Calculated properties

Th₂NbN₃ in Immm by r²SCAN → theoretical energy band gap 0.00 eV
Sr3BiO3I3 in P21/m by DD-r2SCANH with spin-orbit coupling → theoretical energy band gap 5.53 eV
AcCoH₆ in R-3m by HSE → theoretical energy band gap 3.59 eV
BeMoN₂ in P6₃/mmc by r²SCAN → theoretical energy band gap 0.77 eV
Li2(IO3)2(O2) in P1 by HSE → theoretical energy band gap 3.62 eV
Ra₃GeO₅ in I4/mcm, no spin by r²SCAN → theoretical energy band gap 2.98 eV
Cs₂TlGaF₆ in Fm-3m by HSE → theoretical energy band gap 6.23 eV
Ag₂MnSnSe₄ in I-42m by GGA-PBE → theoretical energy band gap 0.00 eV
RaCu₂S₂ in I4/mmm by HSE → theoretical energy band gap 1.67 eV
SiNBr in Pca2₁, start: r²SCAN by GW (G0W0@r2SCAN) → theoretical energy band gap 7.16 eV
TlCaCl₃ in Pnma by HSE → theoretical energy band gap 5.37 eV
SiO₂N in R3 by evGW0 → theoretical energy band gap 10.94 eV
LiVF3 in Fdd2 by r2SCAN+rVV10 → theoretical energy band gap 2.95 eV
alpha-GaO(OH) in Pnma by DD-r2SCANH with spin-orbit coupling → theoretical energy band gap 7.10 eV; vs measured: GaO(OH) (α, Pnma): optical gap = 5.27 eV (direct allowed transition, sol-gel dip-coated film on quartz, UV-VIS absorption)
Mg4TlBi3 in P4/mmm by HSE → theoretical energy band gap 0.22 eV
Hg₂O in P2/c by r2SCAN+rVV10 → theoretical energy band gap 0.00 eV
Sc₄PtSi₄ in C2/m by r²SCAN → theoretical energy band gap 0.00 eV
YCo₂B₂C in I4/mmm by GGA-PBE → theoretical energy band gap 0.00 eV
Ra₂BiNbO₆ in R-3 by HSE → theoretical energy band gap 3.37 eV
Tb₂SnS₅ in Pbam by GW (G0W0@r2SCAN) (remark: 4f levels left out) → theoretical energy band gap 1.09 eV
TlScZr₂S₆ in P6₃/mcm by r2SCAN+rVV10 → theoretical energy band gap 1.40 eV
Th₃Zr₂Pt₅Sn₅ in P3m1 by r²SCAN → theoretical energy band gap 0.00 eV
Ba2YInS5 in Cmc21 by HSE → theoretical energy band gap 2.71 eV
KMnCl₃ in Pnma by r2SCAN+rVV10 → theoretical energy band gap 3.36 eV